Compound	System	Theory	Remark	Result
β-Si₃N₄(0001) with 6.0 NH₂/nm² and 6.0 NH/nm²	band of the rock of NH2 bonded to Si (mixed with the Si-N stretch of NH2 bonded to Si; the higher in wavenumber of 2 such; 4 modes per cell) at the reacting site after the step N-H* + MoF6 → N-MoF5* + HF, computational cell 1.5 nm² in area	r2SCAN+rVV10	not checked against measurements; other bonds also changed, which the equation doesn't show; the product may have lower forms	integrated IR absorption intensity per cell, polarised along the surface normal 34 km/mol
α-cristobalite SiO₂(101) with a single-silanol density of 4.9 nm⁻²	band of the bend of CH bonded to two C and Hf (the 4th highest in wavenumber of 5 such; 2 modes per cell) at the reacting site before the step O-Hf(C5H5)(OH)2* + H2O → O-Hf(OH)3* + CpH (earlier: HfCp(NMe2)3 binds at O-H and loses NMe2 as HNMe2, then H2O replaces the grafted group's NMe2 with OH, releasing HNMe2 (twice)), computational cell 1.6 nm² in area	PBEsol	not checked against measurements	integrated IR absorption intensity per cell, polarised along the surface normal 1.0 km/mol
hydroxylated α-Al₂O₃(0001) surface with 15.3 bridging OH groups per nm²	band of the bend of OH bonded to two Al (the 2nd highest in wavenumber of 4 such; 2 modes per cell) at the reacting site after the step O-H* + Si(nPr)Cl3 → O-Si(nPr)Cl2* + HCl, computational cell 1.4 nm² in area	r2SCAN+rVV10	not checked against measurements; the product may have lower forms; less sure, as it couples to atoms that were held	integrated IR absorption intensity per cell, polarised along the surface normal 35 km/mol
bare Si(100), with buckled dimers (p(2×2))	band of the torsion of CH3 bonded to N (one mode per cell) at the reacting site after the step Hf(NEtMe)4 → Hf(NEtMe)3* + NEtMe*, 1.2 nm² cell	r2SCAN+rVV10	not checked against measurements; the product may have lower forms	integrated IR absorption intensity per cell, polarised along the surface normal 0.0 km/mol
AlN(0001) covered by 3/4 ML OH + 1/4 ML H₂O at Al atop sites	band of the torsion of OH2 bonded to Al (mixed with the Al-O stretch of OH bonded to Al; one mode per cell), computational cell 1.0 nm² in area	PBEsol	not checked against measurements; the slab has an unscreened polarization field	integrated IR absorption intensity per cell, polarised along the surface normal 5.0 km/mol
hydroxylated (-111) face of monoclinic-phase HfO₂ with singly coordinated OH at 2.3 nm⁻² and bridging OH at 2.3 nm⁻²	band of the Hf-O stretch of O bonded to Hf and Mo (mixed with the skeletal bend at Mo bonded to five O; the lower in wavenumber of 2 such; 3 modes per cell) at the reacting site after the step O-MoO2Cl* + H2O → O-MoO2(OH)* + HCl (earlier: MoO2Cl2 binds at O-H and loses Cl as HCl), computational cell 1.3 nm² in area	r2SCAN+rVV10	not checked against measurements; the product may have lower forms; less sure, as it couples to atoms that were held	integrated IR absorption intensity per cell, polarised along the surface normal 4.2 km/mol
pristine Mo(110)	band of the C-C stretch of CH bonded to two C and Mo (mixed with the bend of CH bonded to two C and Mo; the highest in wavenumber of 3 such; one mode per cell) at the reacting site after the step C5H5* → C5H4* + H* (earlier: Cp is adsorbed alone), computational cell 1.1 nm² in area	r2SCAN+rVV10	not checked against measurements; the product may have lower forms	integrated IR absorption intensity per cell, polarised along the surface normal 0.0 km/mol
pristine Rh(111)	band of the bend of CH bonded to two C and Ru (mixed with the C-C stretch of CH bonded to two C and Ru; the 3rd highest in wavenumber of 6 such; 2 modes per cell) at the reacting site after the step RuCp2 → Ru(C5H5)* + C5H5*, computational cell 1.0 nm² in area	r2SCAN+rVV10	not checked against measurements; the product may have lower forms	integrated IR absorption intensity per cell, polarised along the surface normal 0.9 km/mol
hydroxylated (001) surface of monoclinic ZrO₂ with 7.5 bridging OH groups per nm²	band of the bend of OH bonded to two Zr (mixed with the rock of CH3 bonded to Si; the lower in wavenumber of 2 such; 3 modes per cell) at the reacting site after the step O-H* + SiMe3(NMe2) → O-SiMe3* + HNMe2, computational cell 1.1 nm² in area	r2SCAN+rVV10	not checked against measurements; the product may have lower forms; less sure, as it couples to atoms that were held	integrated IR absorption intensity per cell, polarised along the surface normal 33 km/mol
4H-SiC(0001) with one Si–OH bond at every outermost Si atom	band of the Si-O stretch of OH bonded to Si (the higher in wavenumber of 2 such; one mode per cell) at the reacting site before the step O-H* + HfCl4 → O-HfCl3* + HCl, computational cell 1.0 nm² in area	r2SCAN+rVV10	not checked against measurements; an idealized termination	integrated IR absorption intensity per cell, polarised along the surface normal 360 km/mol
amorphous InGaZnO4 with 6.9 OH per nm²	band of the Ga-O stretch of OH bonded to Ga and In (2 modes per cell) at the reacting site after the step O-GaMe2* + H2O → O-GaMe(OH)* + CH4 (earlier: GaMe3 binds at O-H and loses Me as CH4), 1.2 nm² cell	r2SCAN+rVV10	not checked against measurements; one small patch, and a learned potential made the glass; the product may have lower forms	integrated IR absorption intensity per cell, polarised along the surface normal 75 km/mol
hydroxylated wurtzite ZnO(0001), with 5.6 bridging OH per nm²	band of the Zn-O stretch of OH bonded to Mo and Zn (one mode per cell) at the reacting site after the step O-H* + MoO2Cl2 → O-MoO2Cl* + HCl, 1.1 nm² cell	rev-vdW-DF2	not checked against measurements; the slab has an unscreened polarization field; the product may have lower forms	integrated IR absorption intensity per cell, polarised along the surface normal 4.1 km/mol
bare hexagonal La2O3(0001)	band of the La-O stretch of O bonded to Hf and two La (mixed with the Hf-Cl stretch of Cl bonded to Hf; one mode per cell) at the reacting site after the step HfCl4 → HfCl3* + Cl*, 1.2 nm² cell	r2SCAN+rVV10	not checked against measurements; other bonds also changed, which the equation doesn't show; the product may have lower forms; less sure, as it couples to atoms that were held	integrated IR absorption intensity per cell, polarised along the surface normal 0.0 km/mol
pristine Ru(0001)	band of the symmetric Ru-Mo stretch of Mo bonded to two Cl and four Ru (mixed with the symmetric Mo-Cl stretch of Cl bonded to Mo and Ru; one mode per cell) at the reacting site after the step MoCl3* → MoCl2* + Cl* (earlier: MoCl5 dissociates at its bond to Cl, then the fragment gives Cl to the face), computational cell 1.0 nm² in area	rev-vdW-DF2	not checked against measurements; other bonds also changed, which the equation doesn't show; the product may have lower forms	integrated IR absorption intensity per cell, polarised along the surface normal 3.5 km/mol
pristine Ir(111)	band of the C-H stretch of CH3 bonded to N (the lower in wavenumber of 2 such; 3 modes per cell) at the reacting site after the step Hf(NMe2)4 → Hf(NMe2)3* + NMe2*, computational cell 1.0 nm² in area	rev-vdW-DF2	not checked against measurements; the product may have lower forms	integrated IR absorption intensity per cell, polarised along the surface normal 1.5 km/mol
zinc-blende ZnS(110), with one H2S for each top Zn, a third of them split into SH and H	band of the scissor of SH2 bonded to Zn (the higher in wavenumber of 2 such; one mode per cell) at the reacting site after the step S-H* + SiMe3(NMe2) → S-SiMe3* + HNMe2, 1.2 nm² cell	PBEsol	not checked against measurements; the product may have lower forms; rough, from few k-points	in-plane infrared intensity Ix + Iy per cell 86 km/mol
Ge(111) with a full monolayer of H in on-top sites	band of the rock of CH3 bonded to Si (the highest in wavenumber of 3 such; 3 modes per cell) at the reacting site after the step Ge-H* + SiMe3(NMe2) → Ge-SiMe3* + HNMe2, computational cell 1.2 nm² in area	r2SCAN+rVV10	not checked against measurements; the product may have lower forms	integrated IR absorption intensity per cell, polarised along the surface normal 74 km/mol